According to ωB97M-V with measured sublimation enthalpies and rev-vdW-DF2's formation energy of the solid, the reaction ScCp3(g) + 3/2 [AlI3]2(g) + 6 H2(g) → Al3Sc(s) + 3 CpH(g) + 9 HI(g) (remark: this method missed its lab check) has a reaction enthalpy at 298 K of 11.45 eV.
According to r2SCAN+rVV10, a shorted capacitor of polar (Pca21) ZrO2 (001) on Ti-ended TiN(111) and under Mo(110) (8 cation planes thick, rock-salt TiN and bcc Mo strained to fit the film, abrupt single-domain model, polarization counted from cubic fluorite, polarized toward the top interface, planes counted from the interface that the polarization points away from) (remark: not checked against measurements) has a density of states at the Fermi level in cation plane 1 of 0.22 per eV per cation, a density of states at the Fermi level in cation plane 2 of 0.013 per eV per cation, a density of states at the Fermi level in cation plane 3 of 0.0012 per eV per cation, a density of states at the Fermi level in cation plane 4 of 0.00011 per eV per cation, a density of states at the Fermi level in cation plane 5 of 5.8e-05 per eV per cation and a density of states at the Fermi level in cation plane 6 of 0.00060 per eV per cation.
According to HISS, Bi on Ga's site in zinc-blende GaAs in F-43m (net spin 0 μB at charge +2 and 1 μB at charge +1) (remark: from an extrapolated curve; such barriers missed their lab check, and real ones can be far lower) has a classical capture barrier from the configuration-coordinate curves (electron capture at charge +2) of 1.70 eV.
According to DFT (r2SCAN), an α-In2Se3-type monolayer of Al2SeTe2 (Se-Al-Te-Al-Te from the bottom) (polar starting point (bottom metal in tetrahedra, top metal in octahedra), relaxed) (remark: not checked against measurements; another form is lower than the polar one) has a valence band maximum relative to the vacuum above of -5.564 eV and a conduction band minimum relative to the vacuum above of -5.020 eV.
According to LC-ωPBE-D3(BJ)/SMD//B3LYP-D4, the wet-etch reaction in which HF in water breaks the Si-Si bond of silicon modeled as a SiH(SiH3)2-SiH3 cluster (plus 4 explicit H2O, etchant conc. 1 M, proceeding associatively) (remark: this method missed its lab check; the change with temperature is unreliable) has a log10 of the Eyring rate per bond in s⁻¹ (80 °C, 1 mol/L of etchant) of -8.4.
At the DFT (r2SCAN) level, Pd at the coincidence-site interface formed by joining Mo(110) to Ru(0001) (interfacial solute density of one atom per 1.05 nm², 15:16 surface cells in coincidence at 24.7°, ruthenium layer strained by 3% and 0.9%) (remark: not checked against measurements; an idealized interface, with no sites tried inside the Ru) shows a segregation energy from a substitutional site in bulk Mo (negative if bound) (most stable site) of -0.72 eV.
At the r2SCAN on HSE06 geometries level, a complex of a substitutional Zr impurity at the In site and the O self-interstitial (Zr_In–O_i) in cubic In2O3 (charge 0, spin 1/2, on the In site with 6 O at a mean 2.19 Å, about C1 symmetry, nucleus: O with 1 Zr at 2.08 Å, 1 O at 2.09 Å and 2 In at 2.09 to 2.19 Å, 2.09 Å from the atom with the most spin) (remark: this charge is never the stable one) shows a quadrupole coupling eQVzz/h of ¹⁷O of -3.80 MHz and a net spin on the atom (in its Voronoi cell) of 0.394 electrons.
At the DFT (r2SCAN) level, a complex of a substitutional S impurity at the N site and a missing N atom (S_N–v_N) in Ga1 N1 (charge +1, C1 symmetry, local vibrational mode: the 3rd highest of 3, in a phonon gap) shows a share of the mode's kinetic energy (on the defect's S) of 0.74, a share of the mode's kinetic energy (on a Ga 2.28 Å from the defect's S) of 0.12, a share of the mode's kinetic energy (on a Ga 2.33 Å from the defect's S) of 0.06 and an angle of the motion from the c axis (for the defect's S) of 84 degrees.
At the RPBE level, fluorine diffusing along a symmetric Σ3 (111)[1-10] tilt boundary in FCC copper (remark: the same calculation in r2SCAN missed its lab check) shows a segregation energy from its most stable site in bulk Cu (negative if bound) of 0.00 eV.
At the hybrid DFT (HSE06) level, interstitial H in amorphous In-Ga-Zn oxide (In:Ga:Zn = 2:1:1) (171-atom sample no. 7, Fermi level at the conduction band minimum, against ½H2) (remark: a learned potential made the glass; the activation energy is too high, to judge by measurements) shows a lowest formation energy plus long-range migration barrier (charge +1) of -0.02 eV.
According to RPBE ΔSCF on r2SCAN+rVV10 geometries, a Si atom (in C3H9Si; bonded to 3 C, and to Al of the surface) of the adsorbed product of the step SiHMe3 → SiMe3* + H* on adsorbate-free Al(111) (adsorbate coverage of 0.91 per nm²) (remark: not checked against measurements; the product may have lower forms) has a core-level Si 2p3/2 binding-energy shift (relative to Si bonded to H and 3 C in gaseous SiHMe3, after adding the adsorbate-free surface's work function) of -2.58 eV.
According to DD-r2SCAN, a substitutional La impurity at the Zr site (La_Zr) in zircon-type ZrSiO4 (total spin moment of 2 μB in the +1 charge state and 1 μB in the 0 charge state) has a transition level above valence band (+1/0) of 0.76 eV and a transition level below conduction band (+1/0) of 6.92 eV.
At the r2SCAN+rVV10//rev-vdW-DF2 level, the reaction IrCl3* → IrCl2* + Cl* on Ir(111) precovered with 7.8 Si per nm² (1.03 nm² cell) (remark: the same calculation in rev-vdW-DF2 missed its lab check on clean surfaces' barriers; the surface itself rearranges) shows an energy of the transition state relative to the gas-phase reactant of -5.31 eV.
According to r2SCAN+rVV10, a shorted FeCAP made of (001)-oriented Pca21 Hf0.5Zr0.5O2 and Hf(0001) electrodes (8 cation planes thick, ordered alloy, hcp Hf strained to fit the film, abrupt single-domain model, polarization counted from cubic fluorite, polarized from bottom to top, with one O moved from the film's outermost layer into the electrode at the top interface, one per 79 Å², neutral cell) (remark: not checked against measurements; the electrode is strained by up to 5.1%) has a number of electrons that the defect gives the bottom electrode's own atoms (Bader) of -0.06, a number of electrons that the defect gives the top electrode's own atoms (Bader) of -0.94, a Bader charge of the moved O of -1.48 e and a depth of the moved O past the electrode's first metal plane of 1.14 Å.
According to r2SCAN+rVV10 on rev-vdW-DF2 geometries, an ordered monolayer of the carboxylic acid C8H8O2 (R-COOH → RCOO* + ½ H2, R = benzyl) on bare Mo(110) (4.09 molecules per nm², 2 per cell) (remark: not checked against measurements) has a work function of the uncoated surface of 4.77 eV.
At the DD-PBE0 on HSE06 geometries level, a complex of a substitutional Sc impurity at the Al site and a missing Al atom (Sc_Al–v_Al) in Al1 N1 (charge -1, spin 1, about Cs symmetry, nucleus: N with 4 Al at 1.89 to 1.90 Å, 2.91 Å from the atom with the most spin, mean of 2 alike) shows an isotropic ¹⁴N hyperfine coupling a of 1.75 MHz, an axial ¹⁴N hyperfine coupling b (A∥ = a + 2b) of 0.92 MHz, a quadrupole coupling eQVzz/h of ¹⁴N of -0.04 MHz and a net spin on the atom (in its Voronoi cell) of 0.031 electrons.